Simulation summary

According to r2SCAN+U, Li4Co3CrO8 (P-3m1) has a FM stabilisation energy with both spin configurations on a common structure of -120.8 meV per magnetic atom, a change in E_AFM − E_FM per 1% volume expansion of 5.39 meV per magnetic atom, an excess volume ΔV/V of the FM configuration over the antiparallel configuration of 0.43 % and a ferromagnetic moment size normalised to that in the antiparallel configuration of 1.02.

According to DFT-r2SCAN, Co2TaAl (Fm-3m) has a FM stabilisation energy with both spin configurations on a common structure of 131.9 meV per magnetic atom, a change in E_AFM − E_FM per 1% volume expansion of -2.21 meV per magnetic atom, an excess volume ΔV/V of the FM configuration over the antiparallel configuration of -0.64 % and a ferromagnetic moment size normalised to that in the antiparallel configuration of 0.97.

According to r2SCAN+rVV10, orthorhombic VOF (Pmmn, no. 59) has a FM stabilisation energy with both spin configurations on a common structure of -7.3 meV per magnetic atom, a change in E_AFM − E_FM per 1% volume expansion of -0.81 meV per magnetic atom, an excess volume ΔV/V of the FM configuration over the antiparallel configuration of -0.82 %, a ferromagnetic moment size normalised to that in the antiparallel configuration of 1.02, an absolute change in the FM–AFM energy difference for a 1% volume increase of 0.81 meV per magnetic atom and a magnitude of the volume change needed to make the two magnetic orders degenerate of 4.4 %.

At the DFT-r2SCAN level, cubic RbNiF3 shows a FM stabilisation energy with both spin configurations on a common structure of -100.4 meV per magnetic atom, a change in E_AFM − E_FM per 1% volume expansion of 2.94 meV per magnetic atom, an excess volume ΔV/V of the FM configuration over the antiparallel configuration of 0.80 %, a ferromagnetic moment size normalised to that in the antiparallel configuration of 1.03, a relative reduction in E_FM − E_AFM at ΔV/V = +1% of 2.9 % and an E_↑↑ − E_↑↓ with the same cell and atomic positions for both spin configurations of 100 meV per magnetic atom.

According to r2SCAN+U, CrRuO4 (P2/c) has a FM stabilisation energy with both spin configurations on a common structure of -236.4 meV per magnetic atom, a change in E_AFM − E_FM per 1% volume expansion of 6.93 meV per magnetic atom, an excess volume ΔV/V of the FM configuration over the antiparallel configuration of 1.69 % and a ferromagnetic moment size normalised to that in the antiparallel configuration of 1.08.

According to DFT-r2SCAN, RbCuF3 (I4/mcm) has a FM stabilisation energy with both spin configurations on a common structure of -61.7 meV per magnetic atom, a change in E_AFM − E_FM per 1% volume expansion of -0.88 meV per magnetic atom, a ferromagnetic moment size normalised to that in the antiparallel configuration of 1.06 and an excess volume ΔV/V of the FM configuration over the antiparallel configuration of -0.43 %.

At the DFT-r2SCAN level, cubic ScMnCo2 (Fm-3m, no. 225) shows a FM stabilisation energy with both spin configurations on a common structure of 90.1 meV per magnetic atom, a change in E_AFM − E_FM per 1% volume expansion of -5.50 meV per magnetic atom and a ferromagnetic moment size normalised to that in the antiparallel configuration of 0.96.

At the DFT-r2SCAN level, Cr2S3 (Pbcn) shows a FM stabilisation energy with both spin configurations on a common structure of 34.1 meV per magnetic atom, a change in E_AFM − E_FM per 1% volume expansion of 0.44 meV per magnetic atom, an excess volume ΔV/V of the FM configuration over the antiparallel configuration of 0.16 % and a ferromagnetic moment size normalised to that in the antiparallel configuration of 1.02.

At the DFT-r2SCAN level, TlCuF3 (I4/mcm) shows a FM stabilisation energy with both spin configurations on a common structure of -63.1 meV per magnetic atom, a change in E_AFM − E_FM per 1% volume expansion of -0.83 meV per magnetic atom, an excess volume ΔV/V of the FM configuration over the antiparallel configuration of -0.38 % and a ferromagnetic moment size normalised to that in the antiparallel configuration of 1.06.

At the r2SCAN+U level, rhombohedral NiF3 (R-3, no. 148) shows a FM stabilisation energy with both spin configurations on a common structure of 10.8 meV per magnetic atom, a change in E_AFM − E_FM per 1% volume expansion of 0.41 meV per magnetic atom, an excess volume ΔV/V of the FM configuration over the antiparallel configuration of 0.14 %, a ferromagnetic moment size normalised to that in the antiparallel configuration of 1.06, an absolute change in the FM–AFM energy difference for a 1% volume increase of 0.41 meV per magnetic atom and a magnitude of the volume change needed to make the two magnetic orders degenerate of 24.9 %.

According to r2SCAN+rVV10, rhombohedral VI2 (R-3m, no. 166) has a FM stabilisation energy with both spin configurations on a common structure of -17.8 meV per magnetic atom, a change in E_AFM − E_FM per 1% volume expansion of 1.56 meV per magnetic atom, an excess volume ΔV/V of the FM configuration over the antiparallel configuration of 1.35 %, a ferromagnetic moment size normalised to that in the antiparallel configuration of 1.02, a relative reduction in E_FM − E_AFM at ΔV/V = +1% of 8.8 % and an E_↑↑ − E_↑↓ with the same cell and atomic positions for both spin configurations of 18 meV per magnetic atom.

According to r2SCAN+U, tetragonal NaFeO2 (I-42d, no. 122) has a FM stabilisation energy with both spin configurations on a common structure of -299.4 meV per magnetic atom, a change in E_AFM − E_FM per 1% volume expansion of 2.19 meV per magnetic atom, an excess volume ΔV/V of the FM configuration over the antiparallel configuration of 0.94 % and a ferromagnetic moment size normalised to that in the antiparallel configuration of 1.03.

According to r2SCAN+U, rhombohedral NaMnCrBr6 (R3, no. 146) has a FM stabilisation energy with both spin configurations on a common structure of 16.0 meV per magnetic atom, a change in E_AFM − E_FM per 1% volume expansion of 0.31 meV per magnetic atom, an excess volume ΔV/V of the FM configuration over the antiparallel configuration of 0.15 % and a ferromagnetic moment size normalised to that in the antiparallel configuration of 1.01.

According to r2SCAN+U, SrNdFeO4 (I4mm) (remark: 4f moments left out) has a FM stabilisation energy with both spin configurations on a common structure of -240.2 meV per magnetic atom, a change in E_AFM − E_FM per 1% volume expansion of 6.08 meV per magnetic atom, a ferromagnetic moment size normalised to that in the antiparallel configuration of 1.02, an excess volume ΔV/V of the FM configuration over the antiparallel configuration of 0.66 %, a relative reduction in E_FM − E_AFM at ΔV/V = +1% of 2.5 % and an E_↑↑ − E_↑↓ with the same cell and atomic positions for both spin configurations of 240 meV per magnetic atom.

According to r2SCAN+U, rhombohedral NaCuV2Cl6 (R3, no. 146) has a FM stabilisation energy with both spin configurations on a common structure of -9.3 meV per magnetic atom, a change in E_AFM − E_FM per 1% volume expansion of 0.17 meV per magnetic atom, an excess volume ΔV/V of the FM configuration over the antiparallel configuration of 0.11 %, a ferromagnetic moment size normalised to that in the antiparallel configuration of 1.01, an absolute change in the FM–AFM energy difference for a 1% volume increase of 0.17 meV per magnetic atom and a magnitude of the volume change needed to make the two magnetic orders degenerate of 45.0 %.

According to r2SCAN+U, RbNiPdF5 (Pmmm) has a FM stabilisation energy with both spin configurations on a common structure of -24.4 meV per magnetic atom, a change in E_AFM − E_FM per 1% volume expansion of 1.01 meV per magnetic atom, an excess volume ΔV/V of the FM configuration over the antiparallel configuration of 0.20 %, a ferromagnetic moment size normalised to that in the antiparallel configuration of 1.03, a relative reduction in E_FM − E_AFM at ΔV/V = +1% of 4.2 % and an E_↑↑ − E_↑↓ with the same cell and atomic positions for both spin configurations of 24 meV per magnetic atom.